crystal	space group	system	method	remark	result
hexagonal Zn4SSe3	P-6m2, no. 187	-	r²SCAN	without LO-TO splitting	highest Γ-point phonon frequency 280 cm-1
bismuth tellurochloride	-	ultrathin sheet, uniaxial Δa/a0 = -1.6%, with a the shortest lattice vector	HSE06+D3(BJ)	doubtful	CBM depth below vacuum 3.8 eV